{"formula": "neutral P atom interacting with a neutral Cu atom in vacuum", "case": "lowest electronic state found, relative to the separated-atom limit", "xc": "scalar-relativistic Hartree-Fock", "remark": "not checked against measurements", "interaction energy at a separation of 1.8 Å [eV]": 1.269, "interaction energy at a separation of 2 Å [eV]": 0.046}
{"formula": "TS3 of the aqueous Si(NHSiH3)2F-NHSiH3 + H2O reaction assisted by NH3 (Si–N cleavage, cluster model of SiN_x)", "case": "3 further explicit waters, etchant at 1 mol/L, associative path; at this point: Si-N breaks", "xc": "ωB97M-V/SMD//B3LYP-D4", "WBI of the Si–N bond to the leaving group": 0.15, "q_IAO(central Si) [e]": 1.84, "IAO partial charge of the leaving nitrogen atom [e]": -0.99}
{"formula": "Tl", "sg": "P63/mmc", "case": "r2SCAN structure", "xc": "r²SCAN + Boltzmann transport with a constant relaxation time", "remark": "this method missed its lab check on Hall coefficients for a constant mean free path", "ordinary R_H at 295 K (H ∥ a, low-field limit, negative if electron-like) [×10⁻¹⁰ m³/C]": -1.37, "normal Hall coefficient at 295 K in a weak magnetic field parallel to c (negative for n-type conduction) [×10⁻¹⁰ m³/C]": -0.886, "ordinary Hall coefficient R_0 in the weak-field limit at 295 K, averaged over directions (negative for electron-like carriers) [×10⁻¹⁰ m³/C]": -1.21}
{"formula": "Si", "case": "complex formed by a substitutional As impurity and a substitutional Pt impurity, charge -1, spin 1, about C3v symmetry, nucleus: Si with 1 Pt at 2.31 Å and 3 Si at 2.33 to 2.36 Å, 2.31 Å from the atom with the most spin, mean of 3 alike", "xc": "HSE06 hybrid DFT", "remark": "the ground state is unsure; sensitive to the k-mesh", "spin-up minus spin-down electron count in the atom's Voronoi cell [electrons]": 0.207, "s contribution to the site's PAW-sphere spin magnetisation [electrons]": 0.015, "p-projected spin magnetization within the atom's PAW sphere [electrons]": 0.058, "d contribution to the site's PAW-sphere spin magnetisation [electrons]": 0.006}
{"formula": "a-Si3N4", "case": "reaction Si-N + NH3 → Si-NH2 + H-N of one molecule with one Si-N bond, one site chosen for a low-lying transition state, bond length 1.8 Å, 4 N on the attacked Si, 3 Si on the leaving N at 114° and 115° to the bond, molecule alongside prior to reaction", "xc": "r²SCAN+rVV10", "remark": "a learned potential made the glass; other bonds change too", "r(Si_attacked–N_leaving) [Å]": 1.82, "Si–N_mol distance at the attacked Si [Å]": 3.52, "distance between the attacking molecule's nitrogen and the transferring hydrogen [Å]": 1.02, "distance d(N–H) between the leaving and transferred atoms [Å]": 3.09}
{"formula": "CH3CH2OH(a) → CH3CH2O(a) + H(a) on the Mo(110) surface with a preadsorbed fluorine density of 10.7 atoms/nm²", "case": "in-plane cell area 1.12 nm²", "xc": "RPBE//rev-vdW-DF2", "remark": "not checked against measurements; the layer has a lower arrangement that the search missed", "energy of reaction with all species adsorbed separately [eV]": -0.83}
{"formula": "freestanding (111)-oriented monoclinic ZrO2 (P21/c) thin film with a thickness of 2 cation layers", "case": "relaxed in-plane lattice parameters, as-cut surface areas, clean surfaces", "xc": "HSE06 on r²SCAN+rVV10 geometries", "remark": "not checked against measurements; the film left that phase as it relaxed, and what it became depends on the search; the k-mesh can miss a band edge", "average ionization potential of the two surfaces [eV]": 8.47, "EA (average of both surfaces) [eV]": 2.77, "calculated bandgap energy (counting any surface states) [eV]": 5.70}
{"formula": "monoclinic (P21/c) ZrO2 with Ca on 3.12% of the cation sites and Ta on 6.25% of the cation sites", "case": "stress-free, one quasi-random Zr29Ta2CaO64 cell", "xc": "HSE06 hybrid DFT", "mean static dielectric constant at fixed strain": 19.7, "minimum principal static dielectric constant (clamped, constant strain)": 16.3, "middle eigenvalue of the static dielectric tensor at fixed strain": 20.5, "highest principal component of the static clamped-strain permittivity": 22.2}
{"formula": "BaTiO3", "sg": "P4mm, #99", "case": "tetragonal perovskite structure, in shear on (010) along [001], other stresses relaxed", "xc": "DFT (PBEsol)", "remark": "not checked against measurements; in r2SCAN the structure is unstable, or nearly so, even before it's strained; earlier instabilities weren't tested", "engineering shear strain γ at the ideal shear strength [%]": 14}
{"formula": "gas-phase dissociative electron attachment e⁻ + BuPO3H2 → nBu + PO(OH)2⁻", "case": "parent molecule: butylphosphonic acid", "xc": "r²SCAN-D4//ωB97X-D3(BJ)", "remark": "not checked against measurements", "thermodynamic energy threshold E_thr at 0 K [eV]": 1.41}
{"formula": "H at an interstitial site in amorphous In-Ga-Zn oxide (In:Ga:Zn = 4:1:1 at. ratio)", "case": "174-atom supercell, sample 5, E_F at the CBM, referenced to ½H2", "xc": "HISS", "remark": "a learned potential made the glass; the activation energy is too high, to judge by measurements", "sum of the lowest formation energy and the long-range migration barrier, charge +1 [eV]": 0.36}
{"formula": "low-density amorphous structure of InGaZnO4 at 4.75 grams per cubic centimetre", "case": "O atom (bonded to 2 In, 1 Ga and 1 Zn; 2.86 Å from the defect) at an O vacancy holding one H (charge +1; as H on metal; the missing O was bonded to 2 In and 1 Ga; nearest metals Ga at 1.8 Å, In at 2.3 Å, In at 2.4 Å, Ga at 3.3 Å and Zn at 3.4 Å)", "xc": "LAK on r²SCAN geometries", "remark": "such values missed their lab check; a learned potential made the glass", "¹⁷O NMR quadrupolar coupling parameter C_Q [MHz]": 0.91}
{"formula": "reaction TiCpCl3(g) + 4 SiH2I2(g) → TiSi2(s) + CpH(g) + 3/2 SiCl2(g) + 1/2 SiI2(g) + 7 HI(g)", "xc": "r²SCAN+rVV10//rev-vdW-DF2", "remark": "this method missed its lab check, putting depositions too far uphill", "electronic contribution to the reaction energy [eV]": 9.00, "Gibbs reaction energy at 200 °C, all gases at 1 bar each [eV]": 5.50, "Gibbs reaction energy at 300 °C, all gases at 1 bar each [eV]": 4.85, "Gibbs reaction energy at 400 °C, all gases at 1 bar each [eV]": 4.20}
{"formula": "CF2 adsorbed on α-cristobalite SiO2(101) with 4.9 Si-CH3 per nm²", "case": "coverage 0.61 per nm², intact", "xc": "HSE06-D3//r²SCAN+rVV10", "remark": "not checked against measurements; at best metastable, as a reacted form is lower in r2SCAN+rVV10", "adsorbate binding energy E_b (more negative = stronger binding) [eV]": -0.14}
{"formula": "amorphous oxide with a metal composition of In:Ga:Zn = 3:1:2", "case": "O atom (neighbours Zn at 1.96 Å (which has 4 O), Zn at 1.97 Å (4 O), In at 2.21 Å (6 O), Zn at 2.27 Å (5 O); 2.59 Å from the defect) at interstitial H (charge -1; as H on metal; nearest metals Ga at 1.6 Å, Zn at 2.1 Å, In at 3.1 Å, Zn at 3.2 Å and In at 3.3 Å)", "xc": "HSE06 on r²SCAN geometries", "remark": "such values missed their lab check; a learned potential made the glass; usually not the lowest form at this charge; includes a lasting rearrangement of the glass", "¹⁷O NMR quadrupolar coupling parameter C_Q [MHz]": -2.82, "η (EFG)": 0.81}
{"formula": "Si0.5Ge0.5(100), with OH on each dimer's Si and H on its Ge, on alternate sides of the row", "case": "Hf atom (in Cl3Hf; bonded to 3 Cl, and to O of the surface) of the adsorbed product of the step O-H* + HfCl4 → O-HfCl3* + HCl, coverage 0.82 per nm²", "xc": "r²SCAN on r²SCAN+rVV10 geometries", "remark": "one random arrangement of the alloy; the product may have lower forms", "Hf Bader charge (ground state) [e]": 2.39}